DFT results

r2SCAN with HSE06 band edges gives Zr$_{Y}$ in Y(SeO$_{3}$)F (#11) an emission bandwidth at 300 K for hole capture by a center of charge 0 of 0.90 eV.
r2SCAN with HSE06 band edges predicts that K$_{Ba}$ in barium platinum titanium oxide Ba$_{4}$PtTi$_{2}$O$_{10}$ (#64) (site 8f at 0 0.23 0.1) (remark: further charges may be stable) has a PL band width W(300 K) for electron capture by the 0 state of 0.58 eV.
r2SCAN with HSE06 band edges predicts that Pt on In's site in ZnInGaO4 (R3m) (remark: further charges may be stable) has an emission bandwidth at 300 K for hole capture by a center of charge 0 of 0.68 eV.
r2SCAN with HSE06 band edges gives O$_{S}$ in ternary skutterudite Ge$_{3}$Ir$_{2}$S$_{3}$ (site 18f at 0.03 0.19 0.83) an emission bandwidth at 300 K for hole capture by a center of charge -1 of 0.34 eV.
r2SCAN with HSE06 band edges predicts that H$_{i}$ in cubic double perovskite Sr$_{2}$AlNbO$_{6}$ has an emission bandwidth at 300 K for hole capture by a center of charge 0 of 0.68 eV.
r2SCAN with HSE06 band edges gives Sc$_{Hf}$ in hafnium oxide HfO$_{2}$ (#29) a PL band width W(300 K) for electron capture by the 0 state of 0.65 eV.
r2SCAN+rVV10 with HSE06 band edges predicts that Ba$_{i}$ in barium titanium sulfide Ba$_{2}$TiS$_{4}$ (#11) (remark: further charges may be stable) has an emission bandwidth at 300 K for hole capture by a center of charge +1 of 0.40 eV.
r2SCAN with HSE06 band edges gives Te on Sb's site in RhSbS3 (Pnma) (remark: further charges may be stable) an emission bandwidth at 300 K for hole capture by a center of charge -1 of 0.30 eV.
r2SCAN with HSE06 band edges predicts that S$_{O}$ in tetragonal TbPO$_{4}$ (remark: further charges may be stable) has a PL band width W(300 K) for electron capture by the +2 state of 1.13 eV.
r2SCAN+rVV10 with HSE06 band edges gives N$_{Te}$ in Ba$_{4}$In$_{2}$Te$_{2}$Se$_{5}$ (#127) a PL band width W(300 K) for electron capture by the 0 state of 0.42 eV.
r2SCAN with HSE06 band edges gives F$_{O}$ in gallium vanadium oxide GaVO$_{4}$ (#12) (site 4i at 0.37 0 0.3) (remark: further charges may be stable) an emission bandwidth at 300 K for hole capture by a center of charge 0 of 0.62 eV.
r2SCAN with HSE06 band edges gives Co on Si's site in zinc-blende GeSi (F-43m) a PL band width W(300 K) for electron capture by the 0 state of 0.22 eV.
r2SCAN with HSE06 band edges gives N$_{O}$ in lanthanum niobium oxide LaNbO$_{4}$ (#88) (remark: further charges may be stable) a PL band width W(300 K) for electron capture by the 0 state of 0.66 eV.
r2SCAN+rVV10 with HSE06 band edges gives K$_{Ba}$ in barium thorium bromide BaThBr$_{6}$ (#51) (remark: further charges may be stable) a PL band width W(300 K) for electron capture by the 0 state of 0.57 eV.
r2SCAN with HSE06 band edges predicts that La$_{Ca}$ in CaTiSiO$_{5}$ (#15) (remark: further charges may be stable) has an emission bandwidth at 300 K for hole capture by a center of charge 0 of 0.72 eV.
r2SCAN with HSE06 band edges predicts that Va$_{Sb}$ in BaNbSbO$_{6}$ (#163) has an emission bandwidth at 300 K for hole capture by a center of charge -1 of 0.67 eV.